First-principles data

* rhombohedral BaSnO3 (space group R-3, #148): AM05 (remark: doubtful: it includes the strain energy of another functional's geometry) ΔH_f -2.16 eV/atom
* tetragonal GaPSe4 (space group P-42c, #112): HSE06+D3 theoretical maximum bandgap in the neighbourhood of the Fermi energy 2.522 eV, theoretical HOMO-LUMO energy gap ΔE_HL 2.522 eV
* Ag4MoWO8 (space group F-43m): r2SCAN mean atomic volume 14.5 Å³ per atom
* Sc6IrSb2 (space group P-62m): HSE12 DOS within ~0.2 eV of E_F 0.691 states/eV per atom
* B3P2As (space group P3m1), (11-20) surface, 8.1 Å film: SCAN+rVV10 E_vac − E_VBM 5.78 eV
* Y3PtAu2In3 (space group P-62m), (10-10) surface, 19.9 Å film: LDA E_vac − E_F 3.73 eV
* hexagonal Ti7BiGa4N4 (space group P-6m2, #187), middle impurity pair: PBEsol DOS within ~0.4 eV of E_F 0.509 states/eV per atom, pair interaction energy (negative = attractive) -0.347 eV
* orthorhombic GeSi3C3Sn (space group Amm2, #38), (010) surface plane, film thickness 17.2 Å: HISS theoretical bandgap 0.00 eV
* Eu3B2O6 (space group R-3c), neutral O vacancy, 44-atom cell, from the pure elements: SevenNet-0 (machine-learned potential) E_form 6.62 eV
* tetragonal Zr2AuAg (space group P4/mmm, #123), (110) surface plane, film thickness 8.6 Å: r2SCAN+SOC DOS within ~0.2 eV of E_F 1.144 states/eV per atom
* orthorhombic V2Ni3 (space group Cmcm, #63), (001) surface plane, film thickness 6.1 Å: r2SCAN (remark: doubtful: it includes the strain energy of another functional's geometry) surface energy σ 2.43 J/m^2
* rhombohedral TaVCrC2 (space group R3m, #160), (11-20) surface plane, film thickness 7.4 Å: r2SCAN (remark: doubtful) E_vac − E_F 3.92 eV
* perovskite CsCaH3 (space group Pm-3m, #221): r2SCAN-L mean atomic volume 19.1 Å³ per atom
* tetragonal CaCoF4 (space group I4_1/a, #88), (101) surface plane, film thickness 9.4 Å: PBEsol+U largest on-site spin moment 2.745 μ_B
* MgPtCuIn (space group F-43m), (110) surface, 6.7 Å film: HSEsol (remark: doubtful: it includes the strain energy of another functional's geometry) surface energy σ 1.21 J/m^2
* trigonal SrAu2AgZn2 (space group P-3m1, #164), neutral point defect Au(Ag), 36 atoms per supercell, pure elements as reference: PBEsol E_form -0.20 eV